## (101) surface of α-cristobalite SiO2 with 4.9 Q³ silanols/nm², band of the Si-O stretch of OH bonded to Si (mixed with the bend of OH bonded to Si; motion of the slab's own bonds; one mode per cell) at the reacting site before the step Hf-O-H* + Zr(NMe2)4 → Hf-O-Zr(NMe2)3* + HNMe2 (earlier: HfCl4 binds at O-H and loses Cl as HCl, then H2O replaces the grafted group's Cl with OH, releasing HCl (three times)), supercell cross-section 1.6 nm²
r2SCAN+rVV10 results
remark: not checked against measurements
surface-normal component of the infrared intensity per cell: 60 km/mol